| compound | system | method | remark | result |
|---|---|---|---|---|
| hydrogenated amorphous silicon carbonitride (SiCN:H) with 39% H (modelled as Si36N22C28H54) | reaction Si-C + HF → Si-F + H-C of one molecule with one Si-C bond, at one 1.87 Å bond picked for a low transition state, with the attacked Si bonded to 4 C, and the leaving C to 1 H and 3 Si at angles of 85°, 104° and 123° to the bond | rev-vdW-DF2 on r2SCAN+rVV10 geometries | the same calculation in r2SCAN+rVV10 missed its lab check on reaction energies; the glass is a bond-switching model | reaction energy (from the free gas and the empty glass, negative if favourable) -1.40 eV |
| amorphous Si3N4 with 4.3 NH2 and 4.3 NH per nm² | reaction N-H* + Si3H8 → N-SiH2(SiH3)* + SiH4, 1.16 nm² cell | ωB97M-V//r2SCAN+rVV10 | not checked against measurements; its edge-sharing tetrahedra may be unusually reactive; one patch of a glass that a learned potential made; other bonds change too; the slab has a lower form | reaction energy (from the separated reactants to the adsorbed products) -1.26 eV; reaction energy (from the separated reactants to the separated products) -0.88 eV; desorption energy of the gaseous product 0.38 eV |
| Si3H8* decomposition to SiH3SiH2SiH2* + H* on the Si termination of C49-TiSi2(021) in the a < c < b cell setting | - | optB88-vdW//rev-vdW-DF2 | not checked against measurements; an adsorbate has partly split | reaction energy (each species adsorbed separately) -0.84 eV |
| surface reaction AlH(CH3)2I_ads → AlH(CH3)I_ads + CH3_ads at the Al-terminated (001) surface of θ-CuAl2 | - | optB88-vdW//rev-vdW-DF2 | this method puts whole depositions too far uphill | reaction energy (each species adsorbed separately) -0.13 eV |
| amorphous SiO2 with 4.1 OH/nm² | reaction O-H* + Hf(OiPr)4 → O-Hf(OiPr)3* + iPrOH (Hf(OiPr)4 = tetraisopropoxohafnium) at a full inhibitor layer of acetic acid (bound by AcOH + OH* → C2H3O2* + H2O; 3.4 per nm²), 1.45 nm² cell | HSE06-D3(BJ)//r2SCAN+rVV10 | not checked against measurements; one patch of a glass that a learned potential made; the slab has a lower form | reaction energy (from the separated reactants to the adsorbed products) -0.98 eV |
| loss of one H atom from adsorbed SiH2OH to the Ru(10-11) surface, leaving SiHOH* and H* | - | RPBE//rev-vdW-DF2 | not checked against measurements | reaction energy (each species adsorbed separately) -0.30 eV |
| SiCl3OC(CH3)(CHC(CH3)(O))* → SiCl2OC(CH3)(CHC(CH3)(O))* + Cl* on the Si-terminated PtSi(011) surface (b < a < c) | - | optB88-vdW//rev-vdW-DF2 | not checked against measurements; a lower, chelated state may have been missed | reaction energy (each species adsorbed separately) -1.21 eV |
| the reaction AlI2* → AlI* + I* on Mo(321) | - | rev-vdW-DF2 | this method puts whole depositions too far uphill; a bond is so stretched that an adsorbate may be little more than its pieces | reaction energy (each species adsorbed separately) -1.75 eV |
| the reaction CH3NH2* → CH3NH* + H* on Al-terminated Al3Ta(110) | - | r2SCAN+rVV10//rev-vdW-DF2 | not checked against measurements | reaction energy (each species adsorbed separately) -0.15 eV |
| C–H bond cleavage in adsorbed cyclopentadienyl to give cyclo[CCHCHCHCH]* + H* on Al/Ni-terminated NiAl(110) | - | r2SCAN+rVV10//rev-vdW-DF2 | not checked against measurements | reaction energy (each species adsorbed separately) 0.31 eV |
| the reaction SiBr3CH3* → SiBr2CH3* + Br* on Si-terminated TaSi2(10-12) | - | RPBE//rev-vdW-DF2 | not checked against measurements | reaction energy (each species adsorbed separately) -0.55 eV |
| loss of one H atom from adsorbed CH3NH2 to the W(110) surface, leaving CH2NH2* and H* | - | optB88-vdW//rev-vdW-DF2 | not checked against measurements | reaction energy (each species adsorbed separately) -0.49 eV |
| amorphous HfO2 with 6.7 OH/nm² | reaction Ru(dmbd)(CO)3 → Ru(dmbd)(CO)2* + CO (Ru(dmbd)(CO)3 = tricarbonyl(2,3-dimethylbutadiene)ruthenium), 1.19 nm² cell | HSE06-D3(BJ)//r2SCAN+rVV10 | not checked against measurements; one patch of a glass that a learned potential made; other bonds change too | reaction energy (from the separated reactants to the adsorbed products) 0.14 eV; reaction energy (from the separated reactants to the separated products) 0.36 eV; desorption energy of the gaseous product 0.22 eV |
| the reaction Ir(Cp)* + H* → Ir* + CpH* on Ir(111) | - | rev-vdW-DF2 | this method puts whole depositions too far uphill | reaction energy (each species adsorbed separately) 0.94 eV |
| InGaZnO4 in the amorphous state | reaction Zn-O + H2O → Zn-OH + H-O of one molecule with one Zn-O bond, at one 1.97 Å bond picked for a low transition state, with the attacked Zn bonded to 4 O, and the leaving O to 2 Zn and 2 In at angles of 84°, 113° and 166° to the bond | r2SCAN+rVV10 | this method missed its lab check on reaction energies; a learned potential made the glass; other bonds change too; the search is unsure in glasses with a metal; the attacked bond doesn't fully break | reaction energy (from the free gas and the empty glass, negative if favourable) -0.49 eV |
| the reaction COH* → CO* + H* on Si-terminated tetragonal WSi2(112) | - | r2SCAN+rVV10//rev-vdW-DF2 | not checked against measurements | reaction energy (each species adsorbed separately) -0.50 eV |
| amorphous Al2O3 with 7.2 OH per nm² | reaction Hf(OtBu)4 → Hf(OtBu)3* + OtBu* (Hf(OtBu)4 = tetrakis(tert-butoxo)hafnium), 2.22 nm² cell | ωB97M-V//r2SCAN+rVV10 | not checked against measurements; one patch of a glass that a learned potential made; other bonds change too; the slab has a lower form | reaction energy (from the separated reactants to the adsorbed products, with the surface annealed) -2.15 eV |
| amorphous MoO3 surface bearing 4.1 OH groups per square nanometer, a model of the native oxide on Mo metal | reaction MoCl5 → MoCl4* + Cl*, 1.46 nm² cell | HSE06-D3(BJ)//r2SCAN+rVV10 | not checked against measurements; one patch of a glass that a learned potential made | reaction energy (from the separated reactants to the adsorbed products, with the surface annealed) -1.24 eV |
| SiOₓ glass (x = 1.5, simulated as Si44O66) | reaction Si-O + HF → Si-F + H-O of one molecule with one Si-O bond, at one 1.63 Å bond picked as typical, with the attacked Si bonded to 3 O and 1 Si, and the leaving O to 2 Si at an angle of 146° to the bond | r2SCAN+rVV10 | this method missed its lab check on reaction energies; the glass is a bond-switching model | reaction energy (from the free gas and the empty glass, negative if favourable) 0.10 eV |
| dissociation step Al(CH3CH(CH2)CH3)F_ads → Al(CH3CH(CH2)CH3)_ads + F_ads at the Al/Rh-terminated (110) face of RhAl | - | RPBE//rev-vdW-DF2 | this method puts whole depositions too far uphill | reaction energy (each species adsorbed separately) 0.54 eV |
| loss of one H atom from adsorbed HCHO to the Ni(111) surface, leaving HCO* and H* | - | rev-vdW-DF2 | not checked against measurements | reaction energy (each species adsorbed separately) -0.39 eV |
| AlN(10-10), with one NH2 on each top Al and one H on each top N | reaction N-AlMe2* + NH2 → N-AlMe(CH2)* + NH3 (hydrogen abstraction by a radical; following N-H* + AlMe3 → N-AlMe2* + CH4; the grafted Al is bonded to one N and one NH2 of the surface), 0.93 nm² cell | r2SCAN+rVV10 | not checked against measurements | reaction energy (from the separated reactants to the separated products) -0.50 eV; reaction energy (from the separated reactants to the adsorbed products, before desorption) -0.71 eV; desorption energy of the gaseous product 0.21 eV |
| dissociation step CH3OH(ad) → CH3(ad) + OH(ad) on β-Mo2N(001) with mixed Mo/N termination | - | r2SCAN+rVV10//rev-vdW-DF2 | not checked against measurements | reaction energy (each species adsorbed separately) -1.14 eV |
| reaction C2H4* → 2 CH2* on Si-terminated hexagonal MoSi2(10-11) | - | rev-vdW-DF2 | not checked against measurements | reaction energy (each species adsorbed separately) -0.15 eV |
| hydrogen transfer from adsorbed CH3C(CH2)CH2 to the N-terminated ε-TaN(10-11) surface to form adsorbed CH3C(CH)CH2 | - | optB88-vdW//rev-vdW-DF2 | not checked against measurements | reaction energy (each species adsorbed separately) -0.70 eV |
| the reaction CH2NC* → CH2* + CN* on Si-terminated MnP-type RhSi(011) (axes b < a < c) | - | rev-vdW-DF2 | not checked against measurements | reaction energy (each species adsorbed separately) 0.20 eV |
| the reaction CCCH2O* → CCCHO* + H* on Cu(111) | - | optB88-vdW//rev-vdW-DF2 | not checked against measurements | reaction energy (each species adsorbed separately) 0.25 eV |
| Si32C16O48H32 model of organosilicate glass (SiCOH) in which one bridge in four is CH2 | reaction Si-O + NH3 → Si-NH2 + H-O of one molecule with one Si-O bond, mean over 3 typical bonds | r2SCAN on r2SCAN+rVV10 geometries | the same calculation in r2SCAN+rVV10 missed its lab check on reaction energies; the glass is a bond-switching model | reaction energy (from the free gas and the empty glass, negative if favourable) 1.48 eV |
| bare (111) face of rhodium | reaction BuSH → C4H9S* + H* (by C-H scission; BuSH = butanethiol), 0.99 nm² cell | r2SCAN+rVV10 | not checked against measurements; r2SCAN+rVV10's magnetism here may be an artefact | reaction energy (from the separated reactants to the adsorbed products, with the surface annealed) -1.89 eV |
| Ta(110) at zero adsorbate coverage | etch step Cl2(g) → 2 Cl (each on 3 Ta) (Cl2 breaking its Cl-Cl bond), 1.23 nm² cell | r2SCAN+rVV10 | not checked against measurements | reaction energy (from the separated reactants to the product) -7.37 eV |
| elementary step RuHCl(CO)3* + * → RuCl(CO)3* + H* on RuAl(100) with Al termination | - | r2SCAN+rVV10//rev-vdW-DF2 | this method puts whole depositions too far uphill | reaction energy (each species adsorbed separately) 0.00 eV |
| Nb(110) with 3.3 F per nm² on its terrace | etch step *NbOF + *F → NbOF2(g) (the Nb is an adatom, and takes F from the terrace), 1.23 nm² cell | rev-vdW-DF2//r2SCAN+rVV10 | not checked against measurements; its electronic state is in doubt; the product is barely a minimum | reaction energy (to the adsorbed products, before desorption) 0.52 eV |